Computed values

| formula | symmetry | case | theory | remark | result |
|---|---|---|---|---|---|
| Ag2GeTe3 | Cmc21 | (100) biaxial strain, ε = -1.5% | CHGNet 0.3.0 (machine-learned potential) | doubtful: it relaxed to a cell whose proportions differ from the given one's by over 8% | cell volume per atom 31.1 Å3/atom |
| Lu3Sb2Te | P63/mmc | - | r²SCAN | - | E_f -1.30 eV/atom |
| YbPd3B2 | P6/mmm | - | MACE-MPA-0 (machine-learned potential) | - | cell volume per atom 13.7 Å3/atom |
| Mo4AuGeC2 | P-6m2 | - | HISS | - | theoretical electronic band gap 0.00 eV |